Within hybrid DFT (HSE06), N on O's site in amorphous InGaZnO4 of low density (4.75 g/cm³) (at an O site originally bonded to Ga at 1.82 Å, In at 2.07 Å, In at 2.17 Å) (remark: a learned potential made the glass; not checked against measurements, and a related check on crystals missed; one site in one model) is found to have an energy of reaction of ½N2 with the oxygen vacancy of charge 0 to give a filled site of charge -1 (Fermi level at the bottom of the conduction band, negative if energetically favourable) of 0.92 eV and an energy of reaction of ½N2 with the oxygen vacancy of charge +2 to give a filled site of charge -1 (Fermi level at the bottom of the conduction band, negative if energetically favourable) of -1.04 eV.